Formula & Symmetry & Theory & Remark & Result \\
\hline
Cs2KAl3Bi3H3 & R3 & r²SCAN & doubtful & hole conductivity effective mass (directional harmonic mean) 0.137 m0 \\
ordered Hg$_{0.2}$Zn$_{0.8}$S$_{0.2}$Se$_{0.8}$ & I$\bar{4}$m2 & PBEsol & - & hole conductivity effective mass (directional harmonic mean) 0.184 m0; polycrystalline shear modulus in the Voigt-Reuss-Hill approximation 25.62 GPa; Young's modulus (Voigt–Reuss–Hill average) 67.86 GPa; C$_{11}$ 104.8 GPa; C$_{12}$ 33.08 GPa \\
ordered Mg$_{0.5}$Zn$_{0.5}$SnSe$_{1.5}$Te$_{0.5}$ & Cm & r²SCAN & - & hole conductivity effective mass (directional harmonic mean) 0.285 m0; polycrystalline shear modulus in the Voigt-Reuss-Hill approximation 14.53 GPa; Young's modulus (Voigt–Reuss–Hill average) 37.26 GPa; maximum zone-centre vibrational frequency of the computational cell 248.8 cm^-1; VRH Poisson's ratio 0.282; longitudinal wave velocity of the polycrystalline aggregate 3.060 km s⁻¹ \\
Nb$_2$Ag$_4$TlKS$_8$ & Pm & PBEsol & - & hole conductivity effective mass (directional harmonic mean) 1.124 m0 \\
SnInBiSe & P3m1 & r2SCAN+D3(BJ) & doubtful: the gap is so narrow that the bands may be inverted & hole conductivity effective mass (directional harmonic mean) 0.152 m0 \\
B$_4$PAsSb$_2$ & Pmm2 & LDA & doubtful: the gap is so narrow that the bands may be inverted & hole conductivity effective mass (directional harmonic mean) 0.247 m0 \\
ZrNaO$_3$ & C2/m & LDA & doubtful & hole conductivity effective mass (directional harmonic mean) 5.234 m0 \\
Mg$_2$AsN$_3$ & Cmc2$_1$ & LDA & - & hole conductivity effective mass (directional harmonic mean) 1.277 m0 \\
In3GaAlP5 & Cm & r²SCAN & - & hole conductivity effective mass (directional harmonic mean) 0.247 m0 \\
PbGa$_2$MgN$_4$ & I$\bar{4}$2m & r²SCAN & - & hole conductivity effective mass (directional harmonic mean) 0.291 m0; polycrystalline shear modulus in the Voigt-Reuss-Hill approximation 75.83 GPa; Young's modulus (Voigt–Reuss–Hill average) 194.9 GPa; C$_{11}$ 202.2 GPa; C$_{12}$ 124.3 GPa \\
PbLa$_2$CdO$_6$ & R3 & LAK & doubtful & hole conductivity effective mass (directional harmonic mean) 2.026 m0 \\
V$_2$ScLuO$_8$ & I$\bar{4}$ & mTASK & - & hole conductivity effective mass (directional harmonic mean) 2.228 m0 \\
BeMg$_3$O$_4$ & P6$_3$mc & r²SCAN & - & hole conductivity effective mass (directional harmonic mean) 1.153 m0; maximum zone-centre vibrational frequency of the computational cell 746.5 cm^-1; ΔH$_{mix}$ relative to BeO (P63mc) and MgO (P63mc) 60.66 meV atom⁻¹ \\
NbAlPb$_2$O$_6$ & Pmm2 & PBEsol & - & hole conductivity effective mass (directional harmonic mean) 0.458 m0; polycrystalline shear modulus in the Voigt-Reuss-Hill approximation 90.01 GPa; Young's modulus (Voigt–Reuss–Hill average) 227.6 GPa; VRH Poisson's ratio 0.264; longitudinal wave velocity of the polycrystalline aggregate 5.714 km s⁻¹ \\
InGa2Al3P6 & P3m1 & GAM & - & hole conductivity effective mass (directional harmonic mean) 0.444 m0 \\
Sn$_6$SiO$_8$ & F$\bar{4}$3m & optB86b-vdW+U & doubtful & hole conductivity effective mass (directional harmonic mean) 1.539 m0 \\
TiSiO$_4$ & I4$_1$md & HISS & - & hole conductivity effective mass (directional harmonic mean) 1.476 m0 \\
ordered MgTe$_{0.25}$S$_{0.5}$Se$_{0.25}$ & Pmm2 & PBEsol & doubtful & hole conductivity effective mass (directional harmonic mean) 0.652 m0 \\
Ag$_3$SiF$_7$ & Cm & PBEsol & doubtful & hole conductivity effective mass (directional harmonic mean) 3.004 m0 \\
ordered Mg$_{0.25}$Zn$_{0.25}$Hg$_{0.5}$S & I$\bar{4}$2m & r²SCAN & - & hole conductivity effective mass (directional harmonic mean) 0.339 m0 \\
ordered Sc$_{0.25}$In$_{0.5}$Al$_{0.25}$N & I$\bar{4}$ & AM05 & - & hole conductivity effective mass (directional harmonic mean) 3.422 m0 \\
Zn$_2$AcPAsN$_3$ & Cm & r²SCAN & doubtful & hole conductivity effective mass (directional harmonic mean) 0.389 m0 \\
AgMgAsO$_4$ & Cmcm & r2SCAN+D3(BJ)-ATM & doubtful & hole conductivity effective mass (directional harmonic mean) 2.387 m0 \\
MoMgO$_4$ & C2/c & r2SCAN+D3(BJ)-ATM & - & hole conductivity effective mass (directional harmonic mean) 2.834 m0 \\